DFT results

[BEEF-vdW] W2Sn2Te5Se3 in Pm (remark: doubtful: it includes the strain energy of another functional's geometry): E_f = -0.05 eV per atom
[GGA-PBEsol] GeSn2 in P3m1 (remark: without LO-TO splitting): maximum zone-center phonon frequency (no LO-TO splitting) = 219 1/cm
[CAM-B3LYP] KNa2TlBrCl3 in Pm, +1.5% biaxial strain in the (001) plane: calculated band-gap energy = 7.27 eV
[GGA-PBEsol] Al2SnSe in I-42d, (110) plane strained biaxially by +3% (remark: doubtful): ε(0) = 17.9
[PET-OMat-S (machine-learned potential)] CrMn2Ni in Fm-3m, (001) plane strained biaxially by +2.4% (remark: without LO-TO splitting): maximum zone-center phonon frequency (no LO-TO splitting) = 238 1/cm
[LDA] Ge4PbC3 in P3m1 (remark: doubtful: it includes the strain energy of another functional's geometry): E_f = 0.85 eV per atom
[r2SCAN+rVV10] Co2SbAsS2 in P21, uniaxial strain ε = +2% along [001]: volume = 15.5 A^3/atom
[HSE06+D3] AsSeCl in P3m1, at 4 GPa: calculated E_g^dir = 1.521 eV
[HSE06] WTi4 in C2/m: E_f = 0.05 eV per atom
[r²SCAN] KRhS2 in R-3m: calculated band-gap energy = 0.22 eV
[r²SCAN] HfRhPtMg in I-4m2: DOS within ~0.2 eV of E_F = 0.321 states/eV per atom, Fermi-surface average of v_F = 6.554 10⁵ m/s, intraband plasma frequency ω_p (isotropic average) = 5.030 eV, (ρλ)_avg over directions = 14.86 10⁻¹⁶ Ω m², ρ_0 × λ (∥ c) = 6.453 10⁻¹⁶ Ω m²
[r2SCAN+D3(BJ)] BiSAt in P21/m: E_f = -0.57 eV per atom
[optPBE-vdW] ScGe2SbSe2S3 in Cm: volume = 24.7 A^3/atom
[PBEsol+D3] Na2CdSiSe2Te2 in C2: orientationally averaged effective hole mass (harmonic average) = 0.974 m0
[G0W0+BSE] C2BiO3 in C2/m: binding energy E_bind of the lowest momentum-direct exciton = 1.596 eV, BSE refractive index at 589 nm = 2.177
[LDA] LaTi3 in Cmmm, lattice fixed to that of LaSc3: DOS within ~0.2 eV of E_F = 2.356 states/eV per atom, Fermi-surface average of v_F = 2.009 10⁵ m/s, largest single-site spin moment (m_max) = 0.000 μB
[GGA-PBEsol] BeZnCd4Te6 in Cm: softest optical mode frequency at q = 0 (negative if unstable) = 32.37 1/cm
[r²SCAN] SnSi2 in I-4m2: Hill shear modulus = 48.73 GPa, Hill Young's modulus E_H = 119.6 GPa, elastic constant C11 = 144.8 GPa, elastic constant C12 = 24.96 GPa, elastic constant C13 = 48.63 GPa
[r²SCAN] PbSiO4 in P-421m: crystal density = 7.811 g/cm3, mean nearest-neighbor separation = 1.844 Å, lattice parameter a = 4.550 Å, c = 6.146 Å, Pb-site bond length averaged over the 6 nearest neighbours = 2.137 Å
[PET-OMat-S (machine-learned potential)] Ba2AuIn3 in Cm, P = 4 GPa: softest optical mode frequency at q = 0 (negative if unstable) = 49.68 1/cm
[PET-MAD-S 1.6 (machine-learned potential)] Cd6Se3Te2S in P31m: transverse acoustic velocity v_T in polycrystalline form = 1.590 km/s, Debye temperature from elastic constants = 171.1 K
[LDA] Ag2HgPbS2Te2 in Fmm2: E_f = -0.11 eV per atom
[HSE06] Sr2CuAg3Te4 in C222: average distance from Cu to its 8 nearest neighbors = 2.908 Å
[r2SCAN+D3(BJ)] Cs2CdCl2Br2 in I4/mmm: E_f = -1.93 eV per atom
[GGA-PBEsol] BaSrF2Br2 in P4mm: E_f = -3.19 eV per atom
[LDA] SiC3O8 in C2: E_f = -1.67 eV per atom
[SCAN] RhCu3 in Pmmm, lattice fixed to that of AuCu3: magnetic moment = 0.18 Bohr magnetons per atom
[GW (G₀W₀@r2SCAN)] CsKAu2Se2 in Amm2: calculated band-gap energy = 3.14 eV
[DD-PBE0] GeSiS2Se2 in C2: calculated E_g^dir = 3.108 eV
[r²SCAN] Mg2CdO3 in Pmmm: softest optical mode frequency at q = 0 (negative if unstable) = 112.8 1/cm, lattice thermal conductivity at room temperature, averaged over x, y and z = 4.988 W/mK, average lattice thermal conductivity of the isotopically pure crystal at room temperature = 5.033 W/mK
[r²SCAN] ScPdNi4 in F-43m, +3% uniaxial strain along [110] (remark: without LO-TO splitting): maximum zone-center phonon frequency (no LO-TO splitting) = 359 1/cm
[GGA-PBEsol] In3Al4P4Bi3 in R3m: DOS within ~0.4 eV of E_F = 0.330 states/eV per atom